First-principles data

PtPb2 (space group I4/mcm) / r2SCAN+rVV10 / atomic volume: 23.4 Å^3/atom
Pt2CsP2 (space group I4/mmm, tetragonal) / DFT-PBE / atomic volume: 25.2 Å^3/atom